r2SCAN meta-GGA predicts that ZrMoAl6 (P4/mmm) has a crystallographic density Dx of 4.52 g/cm³, a formation energy with respect to competing phases of 27 meV atom⁻¹, a cohesive energy per atom of 4.52 eV/atom and a density of states at the Fermi energy of 0.29 per eV per atom.

r²SCAN+U gives Ba2V3O9 (P21) a crystallographic density Dx of 4.54 g/cm³ and a formation energy with respect to competing phases of -1 meV atom⁻¹.

r²SCAN+U gives MnSeO3 (Pnma, No. 62) a crystallographic density Dx of 4.87 g/cm³ and a formation energy with respect to competing phases of 10 meV atom⁻¹.

r2SCAN meta-GGA predicts that Sc2Ni3B6 (Cmmm, No. 65) has a crystallographic density Dx of 5.21 g/cm³, a formation energy with respect to competing phases of 10 meV atom⁻¹, a cohesive energy per atom of 6.00 eV/atom and a density of states at the Fermi energy of 0.40 per eV per atom.

r2SCAN meta-GGA gives Pu2AlSi2 (Immm) a crystallographic density Dx of 9.21 g/cm³, a formation energy with respect to competing phases of 43 meV atom⁻¹, a cohesive energy per atom of 4.44 eV/atom and a density of states at the Fermi energy of 0.77 per eV per atom.

r2SCAN meta-GGA gives Ba2IrO3 (Immm, No. 71) a crystallographic density Dx of 8.15 g/cm³, a formation energy with respect to competing phases of 61 meV atom⁻¹, a cohesive energy per atom of 5.39 eV/atom and a density of states at the Fermi energy of 0.07 per eV per atom.

r2SCAN meta-GGA gives LiNiO2 (C2/m, No. 12) a crystallographic density Dx of 4.89 g/cm³, a formation energy with respect to competing phases of 18 meV atom⁻¹, a cohesive energy per atom of 4.52 eV/atom and a density of states at the Fermi energy of 0.14 per eV per atom. When LiNiO2 (layered, R-3m) is measured, the density is 4.8 g/cm³ (theoretical (crystallographic) density).

r2SCAN meta-GGA predicts that ScRhTe (F-43m) has a crystallographic density Dx of 7.40 g/cm³, a formation energy with respect to competing phases of -83 meV atom⁻¹ and a cohesive energy per atom of 5.11 eV/atom.

r²SCAN+rVV10 predicts that Mg2CdS3 (Cmc21, No. 36) has a crystallographic density Dx of 3.06 g/cm³, a formation energy with respect to competing phases of 33 meV atom⁻¹ and a cohesive energy per atom of 3.73 eV/atom.

r2SCAN meta-GGA predicts that Er2ZnGe3 (Pnma, No. 62) has a crystallographic density Dx of 8.43 g/cm³, a formation energy with respect to competing phases of 2 meV atom⁻¹ and a density of states at the Fermi energy of 0.17 per eV per atom.

r2SCAN meta-GGA gives Fe6AlB2 (Immm, No. 71) a crystallographic density Dx of 6.85 g/cm³, a formation energy with respect to competing phases of 89 meV atom⁻¹, a cohesive energy per atom of 5.03 eV/atom and a density of states at the Fermi energy of 0.50 per eV per atom.

vdW-DF-cx predicts that TaGa3 (I4/mmm) has a crystallographic density Dx of 10.42 g/cm³, a formation energy with respect to competing phases of 1 meV atom⁻¹ and a density of states at the Fermi energy of 0.20 per eV per atom.

r2SCAN meta-GGA gives ZrFe4Al (F-43m, No. 216) a crystallographic density Dx of 6.96 g/cm³, a formation energy with respect to competing phases of 38 meV atom⁻¹, a cohesive energy per atom of 4.84 eV/atom and a density of states at the Fermi energy of 0.72 per eV per atom.

r2SCAN meta-GGA predicts that Fe3Co4Ge (R-3m, No. 166) has a crystallographic density Dx of 8.56 g/cm³, a formation energy with respect to competing phases of 2 meV atom⁻¹, a cohesive energy per atom of 4.80 eV/atom and a density of states at the Fermi energy of 0.20 per eV per atom.

r2SCAN meta-GGA predicts that α-Zr has a crystallographic density Dx of 6.45 g/cm³, a formation energy with respect to competing phases of 12 meV atom⁻¹, a cohesive energy per atom of 5.68 eV/atom and a density of states at the Fermi energy of 0.76 per eV per atom. When Zr (P63/mmc) is measured, the density is 6.51 g/cm³ (hcp, 293 K) and the cohesive energy is 611 kJ/mol (298 K).

r2SCAN meta-GGA predicts that Lu3Sb2Se (P-3m1, No. 164) has a crystallographic density Dx of 9.01 g/cm³, a formation energy with respect to competing phases of 13 meV atom⁻¹, a cohesive energy per atom of 4.84 eV/atom and a density of states at the Fermi energy of 0.25 per eV per atom.